1. BaMoO3(100) grown on ZrB2(0001), fit 3: r²SCAN+rVV10 work of separation 3.63 J/m², shortest distance across 2.23 Å, contact potential -1.54 eV
2. NaF(100) grown on BaTe(100): r²SCAN+rVV10 work of separation 0.319 J/m², shortest distance across 2.89 Å, interface dipole -1.16 eV
3. Rh(111) grown on Cu3Au(111): r²SCAN+rVV10 work of separation 4.05 J/m², shortest distance across 2.62 Å, contact potential 0.265 eV
4. Fm-3m Pd(100) on F-43m AlSb(100): r²SCAN+rVV10 (remark: this method failed a lab check: work of separation) work of separation 3.64 J/m²